| Crystal | Space group | System | Functional | Maximum host-atom displacement [Å] |
|---|---|---|---|---|
| RbAgSiF6 | #149 | neutral point defect Si_i, 27-atom cell | DFT-r2SCAN | 0.546 |
| Y3GeTe2 | #164 | neutral point defect H_i, 24-atom cell | DFT-r2SCAN | 0.327 |
| Ti3Ga2N | #213 | neutral point defect v_Ti, 24-atom cell | DFT-r2SCAN | 0.159 |
| Ni3Sb | #223 | neutral point defect N_i, 32-atom cell | DFT-r2SCAN | 0.404 |
| Ga2AlTe3 | #12 | neutral point defect O_i, 36-atom cell | r²SCAN+D3(BJ) | 0.487 |
| In3Ga2P4As | Cm | neutral Cu interstitial, 30-atom cell | DFT-r2SCAN | 0.066 |
| CaScSe2 | #129 | neutral point defect C_i, 32-atom cell | DFT-r2SCAN | 0.790 |
| RhCu4 | #87 | neutral point defect O_i, 30-atom cell | DFT-r2SCAN | 0.255 |